DFT results

2H-MoTe2
functional: GLLB-SC
remark: doubtful
hole mass (harmonic mean over directions): 0.714 m_e

AuBr, Te substituting for Br in a sheet, 5.56% Te
functional: PBEsol
remark: doubtful: the cells may differ in a second way, such as a distortion that only some of them made, so their differences needn't come from the stated change
net spin moment of the cell: 1 μB
largest spin moment on one atom: 0.216 μB

ordered ZnS0.5Te0.5 (11-20) surface (P3m1), slab thickness = 8.1 Å
functional: HSE06
calculated smallest direct gap: 2.973 eV

ordered W0.5Mo0.5S2 (P-6m2), Cr_Mo, site fraction 1/4
functional: rev-vdW-DF2
remark: doubtful
lattice constant a: 3.155 Å
lattice constant c: 12.34 Å
mean distance from the doped site to its 6 nearest neighbours: 2.329 Å
change in volume per atom: -1.129 %

novgorodovaite (CaCH2O3Cl)
functional: HSE06@PBE
calculated band gap: 5.2 eV

hcp Y (10-10) surface, slab thickness = 9.3 Å
functional: r2SCAN
density of states within about 0.2 eV of the Fermi level: 1.805 states/eV per atom

Zr2CN (R-3m), Ti_Zr, site fraction 1/14
functional: PBEsol
density of states within about 0.4 eV of the Fermi level: 0.260 states/eV per atom

ordered Sn0.5Ge0.5S2 (I4_1/a), Sb_Ge, site fraction 1/10
functional: PBE+D3(BJ)
substitution energy: 1.5 eV

AuCu5 (001) surface (P2/m), slab thickness = 6.4 Å
functional: PBE
density of states within about 0.2 eV of the Fermi level: 0.389 states/eV per atom

NiSi (Pmmn), (010) surface, 16.3 Å film
functional: LDA
remark: doubtful: it includes the strain energy of another functional's geometry
surface energy: 2.1 J/m2

WMoS3Te (P3m1), Bi_S (site 6 of 6), doped with 5.56% bismuth
functional: PBE+D3(BJ)
lattice constant a: 3.234 Å
lattice constant c: 25.52 Å
mean distance from the doped site to its 3 nearest neighbours: 2.866 Å
change in volume per atom: 1.774 %

thortveitite (Sc2Si2O7) (C2/m), (110)-oriented surface, slab thickness = 15.4 Å
functional: LDA
ionization energy: 7.4 eV

B27 TiSi (001) surface, slab thickness = 10.0 Å
functional: PBEsol
density of states within about 0.2 eV of the Fermi level: 0.868 states/eV per atom

BiSb3S2Te4 (Cm)
functional: HSE06@PBE
calculated widest gap near the Fermi level: 0.663 eV
calculated gap between filled and empty levels: 0.663 eV

Sc5InN6 (C2/m), (010) surface, 14.5 Å film
functional: PBE
ionization energy: 3.6 eV

AlCu (P-6m2)
functional: vdW-DF-cx
calculated band gap: 0.0 eV
observed: AlCu (C2/m): band gap 0 eV (metallic, no gap)

ordered GeS0.5Te0.5 (010) surface (Cm), slab thickness = 10.0 Å
functional: TPSS
ionization energy: 4.7 eV

Ga2AlN2P (P3m1), Ge substituting for Ga (next to 4 N), 6.25% Ge
functional: PBE
lattice constant a: 3.415 Å
lattice constant c: 16.87 Å
mean distance from the doped site to its 4 nearest neighbours: 2.006 Å
change in volume per atom: 0.793 %

ordered InTe0.5Se0.5 (R3m)
functional: PBE+D4
volume: 32 Å³/atom

Si2GeN4 (P1)
functional: PBE+D3(BJ)
remark: doubtful: it includes the strain energy of another functional's geometry
energy of formation: -0.8 eV/atom

Ge2Sb2Te5 (Cm), Bi_Sb (site 1 of 2), site fraction 1/8
functional: PBEsol
remark: doubtful: it includes the strain energy of another functional's geometry
substitution energy: -0.1 eV

CrFeB8 (P2/m)
functional: PET-OMat-S (machine-learned potential)
energy of formation: -0.2 eV/atom

HfSSe (P3m1), neutral Se vacancy (site 1 of 4), 36-atom cell, from the pure elements
functional: PBE+D3(BJ)
defect formation energy: 3.5 eV

HfVO4, (110) surface slab, ~7 Å slab cut parallel to the {100} planes of the tetragonal parent structure
functional: r2SCAN
largest spin moment on one atom: 1.299 μB

In3GaN4 (P3m1)
functional: PBEsol
lattice constant a: 3.448 Å
lattice constant c: 22.48 Å

BaSr2Sn3O9 (P-3m1)
functional: PBE
highest zone-centre vibration of the computed cell: 749.2 cm⁻¹

ordered Sn0.5Si0.5O2 (C222_1), O_i^×, calculated in a cell of 24 atoms
functional: PBEsol+D3(BJ)
calculated widest gap near the Fermi level: 2.441 eV
calculated gap between filled and empty levels: 2.441 eV

Bi3SbTe6, two-dimensional (2D) nanosheet
functional: PBE0@PBE
calculated widest gap near the Fermi level: 1.889 eV
calculated gap between filled and empty levels: 1.889 eV

wurtzite ZnSe (P63mc), (10-10) surface, 6.9 Å film
functional: LDA
calculated smallest direct gap: 1.764 eV
observed: bulk ZnSe (wurtzite, P63mc): band gap 2.8 eV (300 K, direct)

ordered Sb2S1.5Te1.5 (Cm), two-dimensional (2D) nanosheet, 1 layer thick
functional: vdW-DF-C09
remark: doubtful
electron affinity: 4.1 eV

ordered NiGe0.5Si0.5 (P2_1)
functional: revPBE
calculated band gap: 0.0 eV

HfSiC2 (P3m1), C_Si^× (site 2 of 3), calculated in a cell of 36 atoms
functional: HSE06@PBE
calculated widest gap near the Fermi level: 1.295 eV
calculated gap between filled and empty levels: 1.295 eV